{"formula": "a-InGaZnO₄", "case": "Ga atom (bonded to 4 O; 3.70 Å from the defect) at interstitial H (charge -1; as H on metal; nearest metals In at 1.9 Å, In at 1.9 Å, Ga at 2.8 Å, Ga at 2.8 Å and Zn at 3.2 Å)", "xc": "HSE06 on r2SCAN geometries", "remark": "such values missed their lab check; a learned potential made the glass; usually not the lowest form at this charge; includes a lasting rearrangement of the glass", "gallium-71 quadrupolar coupling C_Q [MHz]": 10.7}
{"formula": "amorphous Ga-Zn-O with Ga:Zn = 1:2", "case": "Ga atom (bonded to 4 O; 3.65 Å from the defect) at an O vacancy holding one H (charge -1; as H on metal; the missing O was bonded to 2 Ga and 2 Zn; nearest metals Ga at 1.8 Å, Zn at 2.6 Å, Zn at 2.8 Å, Zn at 3.3 Å and Zn at 3.4 Å)", "xc": "LAK on r2SCAN geometries", "remark": "such values missed their lab check; a learned potential made the glass; metals trap two of the electrons, and in HSE06 such forms are almost never as stable as charge +1; includes a lasting rearrangement of the glass", "gallium-71 quadrupolar coupling C_Q [MHz]": 19.7}